DFT results

We ran DFT (r2SCAN) on Ba4PbSb2 (space group I-42d) and found that its density is 5.57 g/cm³, its energy above competing phases is 89 meV/atom, its cohesive energy is 3.36 eV/atom and its states at Fermi level is 0.18 per eV per atom. When tetragonal Ga2GeS (space group I-42d) is calculated with DFT (r2SCAN), the density is 4.59 g/cm³, the energy above competing phases is 9 meV/atom and the cohesive energy is 3.50 eV/atom. Measurements on Cd2P2Se6 (rhombohedral, R-3) find a density of 5.12 g/cm³ (experimental density). We ran r2SCAN+rVV10 on monoclinic cadmium phosphorus triselenide (space group C2/c) and found that its density is 4.85 g/cm³ and its cohesive energy is 2.95 eV/atom. When trigonal RbK2TmV2O8 (space group P-3m1) is calculated with HSEsol, the density is 4.19 g/cm³ and the energy above competing phases is -10 meV/atom. We ran hybrid DFT (HSE06) on tetragonal Ba16Sr7HgU8O48 (space group I4/mmm) and found that its density is 6.72 g/cm³ and its energy above competing phases is 80 meV/atom. In the lab, Ba2GeS4 (Pnma) shows a density of 4.19 g/cm³ (orthorhombic, calculated from X-ray cell). We ran DFT (r2SCAN) on orthorhombic Ba2GeS4 (space group Pnma) and found that its density is 4.09 g/cm³, its energy above competing phases is 18 meV/atom and its cohesive energy is 4.52 eV/atom. We ran DFT (r2SCAN) on monoclinic magnesium zinc oxide Mg5ZnO6 (space group C2/m) and found that its density is 4.20 g/cm³, its energy above competing phases is 14 meV/atom and its cohesive energy is 5.00 eV/atom. When monoclinic cesium yttrium tantalum oxide Cs2Y10Ta2O21 (space group P2_1/m) is calculated with r2SCAN+rVV10, the density is 6.00 g/cm³, the energy above competing phases is 74 meV/atom and the cohesive energy is 7.03 eV/atom. When trigonal Fe2Ga intermetallic (space group P-3m1) is calculated with DFT (r2SCAN), the density is 8.11 g/cm³, the energy above competing phases is 5 meV/atom, the cohesive energy is 4.17 eV/atom and the states at Fermi level is 0.31 per eV per atom. When orthorhombic calcium platinum arsenide CaPt2As (space group Pnma) is calculated with r2SCAN+rVV10, the density is 11.48 g/cm³, the energy above competing phases is 85 meV/atom, the cohesive energy is 5.23 eV/atom and the states at Fermi level is 0.36 per eV per atom. We ran DFT (r2SCAN) on hexagonal Mg3BeGa5 intermetallic (space group P-62m) and found that its density is 4.68 g/cm³, its cohesive energy is 2.65 eV/atom and its states at Fermi level is 0.243 per eV per atom. We ran r2SCAN+U on tetragonal yttrium copper oxide YCu3O6 (space group I4_1/a) and found that its density is 5.53 g/cm³ and its energy above competing phases is 117 meV/atom. When orthorhombic NaLiZnGa2Te5 (space group P2_12_12_1) is calculated with r2SCAN+rVV10, the density is 5.08 g/cm³, the energy above competing phases is 33 meV/atom and the cohesive energy is 2.95 eV/atom. When rhombohedral Na3(OH)Te (space group R3m) is calculated with r2SCAN+rVV10, the density is 3.29 g/cm³, the energy above competing phases is -3 meV/atom and the cohesive energy is 3.14 eV/atom. We ran r2SCAN+rVV10 on Ga2SiTe (space group P-4m2) and found that its density is 4.82 g/cm³, its energy above competing phases is 40 meV/atom and its cohesive energy is 3.51 eV/atom. We ran DFT (r2SCAN) on monoclinic ordered Mg0.8Cd0.2O (space group C2/m) and found that its density is 4.77 g/cm³, its energy above competing phases is 61 meV/atom and its cohesive energy is 4.79 eV/atom. We ran r2SCAN+rVV10 on rhombohedral rubidium thallium bismuth selenide RbTlBi2Se4 (space group R-3m) and found that its density is 6.94 g/cm³, its energy above competing phases is 0 meV/atom and its cohesive energy is 3.08 eV/atom. We ran SCAN on orthorhombic Cu3MoAsSe3 (space group Pma2) and found that its density is 5.81 g/cm³. When tetragonal tungsten indium arsenide W13InAs2 (space group P4/mmm) is calculated with DFT (r2SCAN), the density is 16.44 g/cm³, the energy above competing phases is 93 meV/atom, the cohesive energy is 6.96 eV/atom and the states at Fermi level is 0.47 per eV per atom. When Hf4SiN3 (space group P63/mmc) is calculated with DFT (r2SCAN), the density is 12.35 g/cm³, the energy above competing phases is 126 meV/atom, the cohesive energy is 7.09 eV/atom and the states at Fermi level is 0.35 per eV per atom. When La3Ga5HfO14 (space group P321) is calculated with DFT (r2SCAN), the density is 6.30 g/cm³, the energy above competing phases is 2 meV/atom and the cohesive energy is 6.02 eV/atom. We ran r2SCAN+rVV10 on Rb2ZnSe2 (space group Ibam) and found that its density is 4.14 g/cm³, its energy above competing phases is -48 meV/atom and its cohesive energy is 2.96 eV/atom. We ran DFT (r2SCAN) on V3Ni13Cu2 (space group Cmmm) and found that its density is 8.88 g/cm³, its energy above competing phases is 29 meV/atom, its cohesive energy is 4.69 eV/atom and its states at Fermi level is 0.64 per eV per atom. When tetragonal copper telluride Cu9Te (space group P4/nmm) is calculated with DFT (r2SCAN), the density is 8.44 g/cm³, the energy above competing phases is 34 meV/atom, the cohesive energy is 3.72 eV/atom and the states at Fermi level is 0.30 per eV per atom.